* Pr-doped polar orthorhombic ZrO2 (Pca2₁) with Pr on 6.25% of cation sites and charge-compensating vacancies on 1.56% of O sites, stress-free, one quasi-random Zr30Pr2O63 cell, uniform polarization reversal through the tetragonal structure: r2SCAN+rVV10 (remark: 4f levels left out) volume per cation site (TS) 34.55 Å^3, theoretical VBM–CBM gap (at the transition state) 3.86 eV
* isolated Ge adatom on the bare NiAl(110) surface: transition-state theory on r2SCAN+rVV10 (remark: this method missed its lab check on barriers) site-to-site jump frequency per path along the second-easiest direction at 25 °C 220 s⁻¹, site-to-site jump frequency per path along the second-easiest direction at 100 °C 22000 s⁻¹, site-to-site jump frequency per path along the second-easiest direction at 250 °C 4.2e+06 s⁻¹, site-to-site jump frequency per path along the second-easiest direction at 400 °C 7.8e+07 s⁻¹
* zinc-blende CdS (F-43m), Ir on Cd's site: r2SCAN with HSE06 band edges minimum stable charge state 0.00 e
* the gas-phase protolysis CuI + (CH3)3CNH2 → Cu((CH3)3CNH) + HI: CCSD(T)//ωB97X-D3(BJ) (remark: the same calculation in ωB97M-V missed its lab check on transition metals' reaction enthalpies) heat of reaction ΔH at 298 K 167.2 kJ/mol
* orthorhombic Ca1 In4 Ni1 (Cmcm, No. 63), (111) top surface, current in that plane and perpendicular to [10-1], single crystal with fully diffuse surfaces: r2SCAN + a Boltzmann size-effect model (remark: not checked against measurements; its bulk resistivity comes from a calculation that missed its lab check) 295 K resistivity of a square nanowire, 5 nm × 5 nm cross-section 58.5 μΩ-cm, 295 K resistivity of a square nanowire, 10 nm × 10 nm cross-section 40.0 μΩ-cm, 295 K resistivity of a square nanowire, 20 nm × 20 nm cross-section 30.2 μΩ-cm
* pristine monoclinic HfO2(001), surface Hf atom (bonded to 4 O, and to 2 Cl of the adsorbate; 0.8 Å below the adsorbate-free surface's top heavy atom) beside intact adsorbed HfCl4, coverage 0.95 per nm²: HSE06 ΔSCF on r2SCAN+rVV10 geometries (remark: its lab check passed, but had no case like this; the surface is metastable, as it has a lower form; partly dissociated, with a bond stretched by over 18%; its calibration, in a metal, may not carry over; a bond of the surface opens; less sure for a transition metal in a compound) binding energy E_b of the hafnium 4f7/2 level with respect to the vacuum level of the surface without adsorbates (calibrated to one measured line) 22.41 eV
* β-Si3N4(0001) with 6.0 NH2 and 6.0 NH per nm², reaction N-SiH(NMe2)2* + NH2 → N-SiH(NMe2)(NMeCH2)* + NH3 (hydrogen abstraction by a radical; following N-H* + SiH(NMe2)3 → N-SiH(NMe2)2* + HNMe2; the grafted Si is bonded to one NH of the surface), 1.50 nm² cell: r2SCAN+rVV10 (remark: not checked against measurements; a lower path may exist) E(TS) − E(adsorbed reactants) 0.00 eV, E_TS relative to the separated reactants -0.14 eV, reverse barrier from the adsorbed products 0.80 eV, largest energy rise from any state to any later state along the reaction coordinate, including product desorption 0.20 eV
* amorphous Ta2O5 with 4.7 OH per nm², reaction O-H* + O-Ta(NtBu)(NEt2)2* → (O)2Ta(NtBu)(NEt2)* + HNEt2 (later ligand exchange; following O-H* + Ta(NtBu)(NEt2)3 → O-Ta(NtBu)(NEt2)2* + HNEt2; the grafted Ta is bonded to one O of the surface), 1.27 nm² cell: HSE06-D3(BJ)//r2SCAN+rVV10 (remark: r2SCAN+rVV10 missed its lab check on barriers; may be largely strain; one patch of a glass that a learned potential made; other bonds change too; the starting surface has a lower form) forward reaction barrier, E_a,fwd 0.58 eV, reverse barrier from the adsorbed products 0.79 eV, overall barrier height, largest energy difference between any state and a later, higher one, counting desorption 0.58 eV
* reactant complex (RC) for the abstraction RhH(CO)4(g) + H(g) → Rh(CO)4(g) + H2(g), doublet: ωB97X-D3(BJ) entropy relative to the separated reactants at 298 K and 1 bar -42.6 J/(mol K)
* alpha-Al2O3, C-on-Al substitution complexed with a Mg-on-Al substitution, in its lowest form at each charge: hybrid DFT (HSE06) (remark: the supercell may bias an open shell's anisotropy; not checked against measurements) lowest principal elastic dipole moment at charge -1 and E_F = E_v (positive sign: defect expands the lattice) 3.1 eV, intermediate principal value of the force dipole tensor (elastic dipole, positive for dilation of the crystal) in the -1 charge state, E_F at the valence band top 5.7 eV, largest elastic dipole eigenvalue at charge -1, Fermi energy at the valence-band maximum (positive if the lattice expands) 9.6 eV
* Li-B co-doped h-BN-like ZnO (4.17% Li, 4.17% B of cation sites), constrained to be planar, stress-free, one quasi-random Zn44Li2B2O48 cell: HSE06 on r2SCAN+rVV10 geometries (remark: this method missed its lab check) theoretical VBM–CBM gap (counting any defect levels) 2.71 eV
* OH-terminated α-cristobalite SiO2(101) with 4.9 single Si-OH groups per nm², band of the O-H stretch of OH bonded to Hf (the highest in wavenumber of 3 such; one mode per cell) at the reacting site after the step O-Hf(NEtMe)(OH)2* + H2O → O-Hf(OH)3* + HNEtMe (earlier: Hf(NEtMe)4 binds at O-H and loses NEtMe as HNEtMe, then H2O replaces the grafted group's NEtMe with OH, releasing HNEtMe (twice)), 1.6 nm² cell: rev-vdW-DF2 (remark: not checked against measurements; the product may have lower forms) absolute IR intensity A per cell (E-field perpendicular to the surface) 100 km/mol
* YAG (Y3Al5O12), Ir-on-Al substitution, on the 16a site with 6 O neighbours at a mean 1.92 Å: DD-RSH-CAM (remark: spin-orbit coupling matters here, and is left out; less sure for a partly filled d or f shell; the carriers may be the host's own; a charge may not be stable; the host's gap may be too wide) triple donor level (+3/+2) above E_v 1.16 eV, triple donor level (+3/+2) below E_c 6.92 eV, acceptor level (0/-1) above E_v 6.90 eV, acceptor level (0/-1) below E_c 1.18 eV, transition level (-1/-4) above E_v 7.18 eV, transition level (-1/-4) below E_c 0.90 eV
* one F atom on free-standing monolayer 1H-WS2 with one S vacancy in the upper face: HSE06-D3(BJ) on r2SCAN+rVV10 geometries (remark: barely checked against measurements) adsorption energy at the most favorable site (isolated-atom reference, positive if exothermic) 3.94 eV, deepest-site energy referenced to half the gas-phase F2 energy, negative if favorable -3.18 eV, energy of the deepest site relative to adsorption on the pristine sheet -2.90 eV
* non-crystalline In-Zn oxide of metal composition In:Zn = 5:1, In atom (neighbours O at 1.99, 2.02, 2.07 and 2.08 Å; nearest metal In at 3.25 Å; 2.17 Å from the defect) at an O vacancy (charge +2; the missing O was bonded to 3 In; nearest metals In at 1.9 Å, In at 2.0 Å, In at 2.2 Å, In at 3.7 Å and In at 3.9 Å): DFT (r2SCAN) (remark: not checked against measurements; a learned potential made the glass; without the cell's charged background, about 0.2 eV higher per unit of positive charge; with the core hole its sign may differ) initial-state chemical shift of the In 1s binding energy from its mean in the defect-free film 0.43 eV, defect-induced initial-state shift in the In 1s binding energy of the same atom 0.76 eV
* pristine Al(111), ordered monolayer of the phosphonic acid C12H27O3P (R-PO(OH)2 → RPO3H* + ½ H2, R = dodecyl): optB88-vdW on rev-vdW-DF2 geometries (remark: this kind of calculation missed its lab check) most stable coverage by energy per molecule (among 3.63, 4.15 and 4.84) 3.63 molecules/nm²
* reaction Al(dmap)(CH3)* → Al(dmap)* + CH3* on Al-terminated Ni2Al3(10-11), dmap: 1-dimethylamino-2-propoxide: rev-vdW-DF2 TS Al···C distance (bond cleavage) 2.44 Å, magnitude of the imaginary frequency at the transition state in the rigid-slab approximation 42 cm^-1, Q_ads^TS (Bader, net) -0.84 e, zero-point energy correction to the forward activation energy -0.03 eV
* non-crystalline In-Zn oxide of metal composition In:Zn = 1:2, Zn atom (bonded to 4 O; 3.07 Å from the defect) at interstitial H (charge +1; as a hydroxyl; nearest metals Zn at 2.5 Å, Zn at 2.6 Å, Zn at 2.6 Å, Zn at 2.7 Å and Zn at 2.9 Å): DFT (r2SCAN) (remark: such values missed their lab check; a learned potential made the glass) ⁶⁷Zn quadrupole coupling constant (C_Q) 13.7 MHz, η (EFG) 0.55
* Be-doped GaSb (F-43m, 2.7×10²⁰ cm⁻³, 1.56% of Ga sites substituted), periodic array of neutral dopants, at the undoped r2SCAN+rVV10 lattice, no spin-orbit coupling: TASK on r2SCAN geometries (remark: not checked against measurements) energy separation of the L valley from the lowest conduction band minimum in the undoped crystal 0.217 eV, shift of the L-point conduction band valley relative to E_C after doping -0.013 eV, height of the valley at 0.81 of the Γ-to-X distance above the bottom of the conduction band in the pure host 0.670 eV, shift in CB valley position relative to E_C after doping, at 0.81 of the distance from the zone center to X -0.017 eV
* a Ge dangling bond (backed by three Ge) near the interface of GeO2 on Ge(001) (model 2), 2.3 Å into the Ge from interface 1, total charge 0, reaction: Ge• + H2 → Ge-H + H: DFT (r2SCAN) (remark: one path at one site in one model; not checked against measurements) reaction energy for infinitely separated reactants and products 1.52 eV
* the reaction Hf(cyclo[CCHCHCHCH])Cp(NH)* → HfCp(NH)* + cyclo[CCHCHCHCH]* on Hf/N-terminated HfN(100): r2SCAN+rVV10//rev-vdW-DF2 (remark: the same calculation in rev-vdW-DF2 missed its lab check) energy barrier for the surface reaction from the adsorbed initial state 1.20 eV
* diffusion of the interstitial O in bulk Al3Sc: r2SCAN+rVV10 (remark: the same calculation in r2SCAN missed its lab check) migration energy (E_m) 0.57 eV
* Ni(CH2CHCH2)2 (g) + 12 H2O2 (g) = Ni (s) + 6 CO2 (g) + 5 H2 (g) + 12 H2O (g): RPBE//rev-vdW-DF2 (remark: this method missed its lab check, putting depositions too far uphill) electronic reaction energy ΔE_r -37.54 eV, ΔG_rxn (200 °C, each gas at 1 bar) -44.51 eV, ΔG_rxn (300 °C, each gas at 1 bar) -45.74 eV, ΔG_rxn (400 °C, each gas at 1 bar) -46.96 eV
* Pt(CO) adsorbed on Si-terminated PtSi(011) (axes b < a < c) precovered with 5.1 Cl per nm², 1.58 nm² cell: rev-vdW-DF2 (remark: the surface itself rearranges) net charge of the adsorbed species by Bader analysis -0.52 e, work-function difference between the surface with and without the adsorbate 0.09 eV, top harmonic vibrational frequency of the adsorbed species 2031 cm^-1
* amorphous TiSi2O6, one HCl molecule, at one cell's bottleneck, in a ring of 1 Ti, 7 Si and 8 O atoms, centred 1.76 Å from the nearest atom of the undisturbed glass, closest contact H to O 1.69 Å, at the transition state: r2SCAN+rVV10 (remark: a learned potential made the glass; bonds of the glass change; for the intact gas, which may also react with the glass; counted from a lower form of the glass) highest harmonic normal-mode frequency of the gas species with the glass network fixed 2530 cm^-1, 2nd highest harmonic frequency from the guest-only partial Hessian 810 cm^-1, 3rd highest harmonic vibrational wavenumber of the guest in the rigid glass 460 cm^-1, 4th largest harmonic wavenumber of the guest species with the host immobilized 310 cm^-1, 5th largest harmonic wavenumber of the guest species with the host immobilized 230 cm^-1
* W on Ga's site near the interface of amorphous Al2O3 on β-Ga2O3(-201), 0.3 Å into the β-Ga2O3 from interface 1: hybrid DFT (HSE06) (remark: one site in one model) E(+3/+2) − E_V(β-Ga2O3) 2.71 eV, E(+2/+1) − E_V(β-Ga2O3) 3.60 eV
* HI adsorbed on Mo(321) precovered with 5.4 I per nm², 1.11 nm² cell: RPBE//rev-vdW-DF2 (remark: the same calculation in rev-vdW-DF2 missed its lab check on clean surfaces; it binds differently on the clean surface) ΔΔE_ads vs. clean surface (positive = weaker binding) 0.58 eV
* the aqueous oxidation of the Si-Si bond of SiH(OSiH3)2-SiH3 (a cluster model of silicon's native oxide) by H2O2 with HCl, 3 further explicit waters, etchant at 1 mol/L, its parts already together, one-step oxidation: r2SCAN-D4/SMD//B3LYP-D4 (remark: this method missed its lab check) G_rel of the reactant complex (RC) at 25 °C, with the infinitely separated reactants set to zero 37.9 kJ/mol, Gibbs free energy of activation from the separated reactants, 2 × Si–O formed, Si–Si and O–O broken, 3 H transferred, T = 25 °C 78.3 kJ/mol, ΔG(separated reactants → product complex) at 25 °C -513.9 kJ/mol
* monolayer AlGaS2Se in the α-In2Se3 structure (bottom to top: S-Al-Se-Ga-S), the polar form is the one with its fourfold metal below, uniform polarization reversal at fixed lattice: DFT (r2SCAN) (remark: not checked against measurements) polarization switching barrier starting from the polar form 15.71 meV per 5-atom cell, polarization switching barrier from the reversed state back to the polar state 362.76 meV per 5-atom cell
* cubic Co1 Si2 (Fm-3m, No. 225), randomly distributed substitutional Sn on Si sites, 2.9 per 100 lattice sites, or 4% of the Si sites: DFT (PBEsol) typical Sn–Sn nearest-neighbor distance 4.19 Å, typical nearest-neighbor distance from Sn to Co 2.43 Å, typical nearest-neighbor distance from Sn to Si 2.72 Å, typical Co–Co nearest-neighbor distance 3.69 Å, typical nearest-neighbor distance from Co to Si 2.28 Å, typical Si–Si nearest-neighbor distance 2.62 Å
* V_As near the interface of coherently strained Al0.25Ga0.75As on GaAs(001), 2.1 Å into the Al0.25Ga0.75As from interface 1, at a site bonded to 1 Al + 3 Ga: HISS (remark: one site in one model; a metastable level in HSE06; the same calculation in HSE06 missed its lab check) E_t − E_v (+3/+2), GaAs 0.21 eV, E_t − E_v (+2/+1), GaAs 0.00 eV, E_t − E_v (+1/0), GaAs 0.95 eV
* rutile SnO2, Mg-on-Sn substitution, net spin 3 μB at charge +1 and 2 μB at charge 0: HSE06 + one-dimensional multiphonon theory (remark: the same atoms are lower as another defect; the spin is unsure; such values missed their lab check badly, and real capture can be far faster) hole trapping cross-section at 300 K, direct multiphonon mechanism, trap charge 0 before capture 5.2e-16 cm², hole trapping cross-section at 150 K, direct multiphonon mechanism, trap charge 0 before capture 2.5e-16 cm², hole trapping cross-section at 450 K, direct multiphonon mechanism, trap charge 0 before capture 8e-16 cm², C_p (300 K, direct multiphonon capture, defect charge q = 0 before capture) 5.1e-09 cm³/s, E_a of the hole-capture cross-section σ_p(T) around 300 K (initial charge state q = 0) 0.03 eV